Simulation summary

[LAK on r²SCAN geometries] amorphous InGaZnO4 quenched at 270 K/ps, Ga atom (with a share of the trapped electrons; neighbours O at 1.91, 1.92 and 1.95 Å; nearest metal Ga at 2.54 Å; 4.11 Å from the defect) at an O vacancy holding one H (charge -1; as H on metal; the missing O was bonded to 1 In, 1 Ga and 2 Zn; nearest metals Ga at 1.9 Å, In at 2.2 Å, Zn at 2.2 Å, Zn at 2.7 Å and Zn at 3.6 Å) (remark: such values missed their lab check; a learned potential made the glass; it may ionize in a larger cell; metals trap two of the electrons, and in HSE06 such forms are almost never as stable as charge +1): ⁷¹Ga C_Q = -24.5 MHz, η (EFG) = 0.24